Computed values

KAgZnCl5 [C2/c] | r2SCAN+rVV10 shifted to the HSE06 gap | refractive index n (λ → ∞) 2.60 | high-frequency dielectric constant 6.75 | Δn (long-wavelength limit) 1.590 | birefringence at a wavelength of 589 nm 2.093 | E_onset (direct absorption, α = 1/μm) 1.27 eV | theoretical absorption onset relative to the band gap 0.13 eV
C18H10Cl4N2 [P-1] | r2SCAN+rVV10 shifted to the HSE06 gap | refractive index n (λ → ∞) 1.90 | high-frequency dielectric constant 3.60 | refractive index at 589 nm 1.97 | Δn (long-wavelength limit) 0.261 | birefringence at a wavelength of 589 nm 0.301 | Abbe number (νd) 15
YAgPb [P-62m] | r2SCAN meta-GGA | Fermi-level DOS including spin-orbit effects 0.14 per eV per atom
Hg2PaCl5 [I4/mmm] | r2SCAN+rVV10 | saturation magnetisation μ_0M_s 0.028 T | spin polarisation P(EF) 94 %
CaMg9Ag2 [I41/amd] | r2SCAN meta-GGA | worst-axis resistivity scaling figure of merit ρ0 × λ 26.1 ×10⁻¹⁶ Ω m²
Pb2(C2O4)Br2 [C2/m] | r2SCAN+rVV10 | electron effective mass along b 1.5 mₑ | electron mass parallel to the a-axis 3.4 mₑ
MnSbO2At [P21/m] | r2SCAN+rVV10 | effective mass of electrons at an angle of 18° to the crystallographic c axis 0.42 mₑ | mn* at 18° to the bc-plane normal 1.0 mₑ | electron effective mass along b 4.1 mₑ
SrCaGa4 [Immm] | r2SCAN meta-GGA | Vzz(Sr) -0.56 ×10²¹ V/m² | asymmetry parameter of the electric field gradient at Sr 0.25 | magnitude of the Sr quadrupole coupling constant 4.14 MHz | frequency of the uppermost Sr NQR line 0.686 MHz | Vzz(Ca) 0.08 ×10²¹ V/m² | asymmetry parameter of the electric field gradient at Ca 0.12
NiMn(SeO4)2 [P-3m1] | HSE06 hybrid DFT | theoretical lowest direct bandgap 4.13 eV
Rb3CuMg2Cl9 [C2/m] | r2SCAN+rVV10 | hole effective mass along the b axis 0.98 mₑ
Rb5GdCr4O16 [P2/m] | r2SCAN meta-GGA | mean atoms-in-molecules (AIM) basin volume for Rb 24.1 Å^3 | mean atoms-in-molecules (AIM) basin volume for Gd 15.5 Å^3 | mean atoms-in-molecules (AIM) basin volume for Cr 7.1 Å^3 | mean atoms-in-molecules (AIM) basin volume for O 16.6 Å^3
MgInGaO4 [R3m] | r2SCAN meta-GGA | electron effective mass 0.28 mₑ
GaGe2Si [I-42d] | r2SCAN meta-GGA | mean atoms-in-molecules (AIM) charge on Ga 0.32 e | mean atoms-in-molecules (AIM) charge on Ge -0.30 e | mean atoms-in-molecules (AIM) charge on Si 0.29 e
Ca2CrTaO6 [P21/c] | r2SCAN+U | electron effective mass for density of states calculations 1.3 mₑ | 300 K effective density of conduction-band states NC 3.9e+19 cm⁻³ | energy separation to the next conduction band of the same spin 0.03 eV | effective mass (holes) 4.0 mₑ | hole DOS effective mass 5.3 mₑ | valence-band effective DOS at 300 K 3.1e+20 cm⁻³
Zn2Se3O8 [C2/c] | r2SCAN meta-GGA | Eg (r2SCAN, no SOC) 4.26 eV
La3YBi3 [P213] | r2SCAN+rVV10 | Vzz(Y) -0.04 ×10²¹ V/m² | Vzz(Bi) 18.6 ×10²¹ V/m² | asymmetry parameter of the electric field gradient at Bi 0.71 | magnitude of the Bi quadrupole coupling constant 190 MHz | frequency of the uppermost Bi NQR line 30.3 MHz
Mn2PaNbO8 [P1] | r2SCAN+U | hull distance 70 meV atom⁻¹ | mass per unit volume 6.98 g/cc | heat of formation with spin-orbit effects included -2.816 eV atom⁻¹
FrIF6 [R-3] | r2SCAN meta-GGA | energy spacing of the two uppermost valence bands 2.35 eV
BaPdScSe3 [P21/m] | r2SCAN+rVV10 | Re(ε) at 633 nm 8.4 | optical dielectric constant (imaginary part, 633 nm) 2.0
Pr(HPO3)(H2PO2)·2H2O [P212121] | r2SCAN+rVV10 | mean atoms-in-molecules (AIM) basin volume for Pr 16.6 Å^3 | mean atoms-in-molecules (AIM) basin volume for H 5.6 Å^3 | mean atoms-in-molecules (AIM) basin volume for P 4.3 Å^3 | mean atoms-in-molecules (AIM) basin volume for O 17.5 Å^3
GdHoAg2O4 [P-3m1] | r2SCAN meta-GGA | volume 17 Å^3/atom
RbNaAgAs [P21/m] | r2SCAN+rVV10 shifted to the HSE06 gap | refractive index at 589 nm at 38° to the c axis 2.84 | RI at 589 nm (along b) 3.40 | refractive index at 589 nm in a direction 52° from the a axis 3.50
NbNi3Si2 [C2/m] | r2SCAN meta-GGA | dNN(Ni–Si) 2.15 Å | dNN(Nb–Si) 2.72 Å
Ba2HfZrS6 [Fm-3m] | r2SCAN+rVV10 | frequency of the uppermost S NQR line 0.672 MHz